Simulation summary

Formula; Symmetry; Functional; Remark; top zone-centre optical mode [cm⁻¹]
ReCs₂F₂I₄; I4/mmm, No. 139; PET-OMat-S (machine-learned potential); without LO-TO splitting; 512